transition-state theory on rev-vdW-DF2//r2SCAN+rVV10 predicts that the reaction [C2H2N3]H* + MoCl5 → [C2H2N3]MoCl4* + HCl at a full inhibitor layer of 1,2,4-triazole (bound by triazole + OH* → C2H2N3* + H2O; 2.7 per nm²) on amorphous Al₂O₃ with 7.2 OH per 100 Å² of surface (lateral cell area 1.11 nm², under 10 Pa of gas) (remark: not checked against measurements; one patch of a glass that a learned potential made; the slab has a lower form; with estimated vibrations) has a lg(r_net / s⁻¹) per site, competing pathways excluded, T = 250 °C of -13.7, a lg(r_net / s⁻¹) per site, competing pathways excluded, T = 400 °C of -10.0 and a lg(r_net / s⁻¹) per site, competing pathways excluded, T = 550 °C of -8.3.

transition-state theory on optB88-vdW//r2SCAN+rVV10 gives the reaction pyrrole → C4H4N* + H* (by C-H scission) on bare W(110) (1.13 nm² cell, gas at 10 Pa) (remark: r2SCAN+rVV10 missed its lab check on sticking probabilities; assumes that the H is carried off) a lg(r_net / s⁻¹) per site, competing pathways excluded, T = 150 °C of 4.0, a lg(r_net / s⁻¹) per site, competing pathways excluded, T = 250 °C of 4.4, a lg(r_net / s⁻¹) per site, competing pathways excluded, T = 350 °C of 4.4 and a lg(r_net / s⁻¹) per site, competing pathways excluded, T = 450 °C of 4.4.

transition-state theory on ωB97M-V//r2SCAN+rVV10 gives the reaction O-H* + MoO2Cl2 → O-MoO2Cl* + HCl at a full inhibitor layer of (dimethylamino)trimethylsilane (bound by SiMe3(NMe2) + H* → SiC3H9* + C2H7N; 2.8 per nm²), less one molecule per cell, on amorphous SiO₂ with 4.1 OH per 100 Å² of surface (lateral cell area 1.45 nm², under 10 Pa of gas) (remark: not checked against measurements; one patch of a glass that a learned potential made; the slab has a lower form; with estimated vibrations) a lg(r_net / s⁻¹) per site, competing pathways excluded, T = 250 °C of -3.3, a lg(r_net / s⁻¹) per site, competing pathways excluded, T = 400 °C of -2.6 and a lg(r_net / s⁻¹) per site, competing pathways excluded, T = 550 °C of -2.1.

transition-state theory on rev-vdW-DF2//r2SCAN+rVV10 gives the reaction MoOF4 → MoOF3* + F* at a full inhibitor layer of butanethiol (bound by BuSH → C4H9S* + ½ H2; 5.9 per nm²), less one molecule per cell, on bare molybdenum(110) (lateral cell area 1.54 nm², under 10 Pa of gas) (remark: not checked against measurements; from a constrained structure, not a true saddle; the adsorbed precursor is ionized, so this holds only at about one per cell; the inhibitors move aside, over an unknown barrier; the top may be a constrained point on the way into the layer; with estimated vibrations) a lg(r_net / s⁻¹) per site, competing pathways excluded, T = 250 °C of 4.2, a lg(r_net / s⁻¹) per site, competing pathways excluded, T = 400 °C of 3.7 and a lg(r_net / s⁻¹) per site, competing pathways excluded, T = 550 °C of 0.8.

transition-state theory on rev-vdW-DF2//r2SCAN+rVV10 gives the reaction [C5H14NSi]* + MoO2Cl2 → Cl* + [C5H14NSi]MoO2Cl* at a full inhibitor layer of (dimethylamino)trimethylsilane (bound by SiMe3(NMe2) → SiC5H14N* + ½ H2; 2.0 per nm²), less one molecule per cell, on bare cobalt(0001) (lateral cell area 1.47 nm², under 10 Pa of gas) (remark: not checked against measurements; other bonds change too; the product can fall back, so it assumes a further step that takes 1 s; with estimated vibrations) a lg(r_net / s⁻¹) per site, competing pathways excluded, T = 250 °C of 0.5, a lg(r_net / s⁻¹) per site, competing pathways excluded, T = 400 °C of 0.4 and a lg(r_net / s⁻¹) per site, competing pathways excluded, T = 550 °C of 0.3.

transition-state theory on optB88-vdW//r2SCAN+rVV10 predicts that the reaction AlMe3 → AlMe2* + Me* (AlMe3 = trimethylaluminium) at a full inhibitor layer of acetic acid (bound by AcOH → C2H3O2* + ½ H2; 6.7 per nm²), less one molecule per cell, on bare copper(111) (lateral cell area 1.48 nm², under 10 Pa of gas) (remark: not checked against measurements; from a constrained structure, not a true saddle; the inhibitors move aside, over an unknown barrier; the true top may be higher; with estimated vibrations) has a lg(r_net / s⁻¹) per site, competing pathways excluded, T = 150 °C of 1.6, a lg(r_net / s⁻¹) per site, competing pathways excluded, T = 250 °C of 1.3 and a lg(r_net / s⁻¹) per site, competing pathways excluded, T = 350 °C of 1.1.

transition-state theory on ωB97M-V//r2SCAN+rVV10 predicts that the reaction APTES → C9H22NO3Si* + H* (by N-H scission, opening one of the surface's Si-N bonds; APTES = (3-aminopropyl)triethoxysilane) on a-Si₃N₄ with 4.3 NH₂/nm² and 4.3 NH/nm² (lateral cell area 1.16 nm², under 10 Pa of gas) (remark: r2SCAN+rVV10 missed its lab check on sticking probabilities; crowded by its periodic images; its edge-sharing tetrahedra may be unusually reactive; one patch of a glass that a learned potential made; the product can fall back, so it assumes a further step that takes 1 s; the slab has a lower form) has a lg(r_net / s⁻¹) per site, competing pathways excluded, T = 150 °C of -3.6, a lg(r_net / s⁻¹) per site, competing pathways excluded, T = 250 °C of -4.3, a lg(r_net / s⁻¹) per site, competing pathways excluded, T = 350 °C of -6.1 and a lg(r_net / s⁻¹) per site, competing pathways excluded, T = 450 °C of -7.4.

transition-state theory on rev-vdW-DF2//r2SCAN+rVV10 predicts that the reaction HfCp(NMe2)3 → C11H22HfN3* + H* (by C-H scission; HfCp(NMe2)3 = (cyclopentadienyl)tris(dimethylamido)hafnium) at a full inhibitor layer of hexanethiol (bound by HexSH → C6H13S* + ½ H2; 5.7 per nm²) on bare ruthenium(0001) (lateral cell area 1.57 nm², under 10 Pa of gas) (remark: not checked against measurements; from a constrained structure, not a true saddle; the final products' energy is unknown; the inhibitors move aside, over an unknown barrier; with estimated vibrations) has a lg(r_net / s⁻¹) per site, competing pathways excluded, T = 150 °C of -97.7, a lg(r_net / s⁻¹) per site, competing pathways excluded, T = 250 °C of -80.4 and a lg(r_net / s⁻¹) per site, competing pathways excluded, T = 350 °C of -68.6.

transition-state theory on optB88-vdW//r2SCAN+rVV10 predicts that the reaction OH* + toluidine → C7H8N* + H2O (toluidine = p-toluidine) on amorphous HfO₂ with 6.7 OH per 100 Å² of surface (lateral cell area 1.19 nm², under 10 Pa of gas) (remark: r2SCAN+rVV10 missed its lab check on sticking probabilities; one patch of a glass that a learned potential made; with estimated vibrations) has a lg(r_net / s⁻¹) per site, competing pathways excluded, T = 150 °C of -6.4, a lg(r_net / s⁻¹) per site, competing pathways excluded, T = 250 °C of -2.6, a lg(r_net / s⁻¹) per site, competing pathways excluded, T = 350 °C of -1.8 and a lg(r_net / s⁻¹) per site, competing pathways excluded, T = 450 °C of -1.3.

transition-state theory on rev-vdW-DF2//r2SCAN+rVV10 gives the reaction [C2H3O2]* + Mo(cht)(CO)3 → [C2H3O2]Mo(cht)(CO)2* + CO (Mo(cht)(CO)3 = tricarbonyl(cycloheptatriene)molybdenum) at a full inhibitor layer of acetic acid (bound by AcOH → C2H3O2* + ½ H2; 5.6 per nm²) on clean TiN(100) (lateral cell area 1.78 nm², under 10 Pa of gas) (remark: not checked against measurements; from a constrained structure, not a true saddle; the final products' energy is unknown; with estimated vibrations) a lg(r_net / s⁻¹) per site, competing pathways excluded, T = 150 °C of -53.6, a lg(r_net / s⁻¹) per site, competing pathways excluded, T = 250 °C of -44.0 and a lg(r_net / s⁻¹) per site, competing pathways excluded, T = 350 °C of -37.4.

transition-state theory on HSE06-D3(BJ)//r2SCAN+rVV10 predicts that the reaction O-H* + Ru(EtCp)2 → O-Ru(EtCp)* + EtCpH (Ru(EtCp)2 = bis(ethylcyclopentadienyl)ruthenium) at a full inhibitor layer of bis(dimethylamino)dimethylsilane (bound by SiMe2(NMe2)2 + H* → SiC4H12N* + C2H7N; 2.0 per nm²) on amorphous TiO2 with 4.1 OH per nm² (1.46 nm² cell, gas at 10 Pa) (remark: not checked against measurements; no saddle was found; one patch of a glass that a learned potential made; the products lie above the transition state; with estimated vibrations) has a lg(r_net / s⁻¹) per site, competing pathways excluded, T = 150 °C of -19.5, a lg(r_net / s⁻¹) per site, competing pathways excluded, T = 250 °C of -15.3 and a lg(r_net / s⁻¹) per site, competing pathways excluded, T = 350 °C of -12.8.

transition-state theory on ωB97M-V//r2SCAN+rVV10 predicts that the reaction O-[C4H12NSi]* + Ru(EtCp)2 → O-Ru(EtCp)* + [C4H12NSi]EtCp (Ru(EtCp)2 = bis(ethylcyclopentadienyl)ruthenium) at a full inhibitor layer of bis(dimethylamino)dimethylsilane (bound by SiMe2(NMe2)2 + H* → SiC4H12N* + C2H7N; 3.1 per nm²) on amorphous Ta₂O₅ with 4.7 OH per 100 Å² of surface (lateral cell area 1.27 nm², under 10 Pa of gas) (remark: not checked against measurements; from a constrained structure, not a true saddle; one patch of a glass that a learned potential made; the final products' energy is unknown; the slab has a lower form; with estimated vibrations) has a lg(r_net / s⁻¹) per site, competing pathways excluded, T = 150 °C of -65.9, a lg(r_net / s⁻¹) per site, competing pathways excluded, T = 250 °C of -53.7 and a lg(r_net / s⁻¹) per site, competing pathways excluded, T = 350 °C of -45.5.